DFT results

| Crystal | Symmetry | Theory | Result |
|---|---|---|---|
| Au1 Cu1 Zr4 | I422 | rSCAN | calculated band-gap energy 0.00 eV |
| Cd1 Ni1 Pt4 | P4/mmm | DFT (PBEsol) | transverse acoustic velocity v_T in polycrystalline form 2.101 km s⁻¹; elastic Debye temperature θ_D 286.4 K |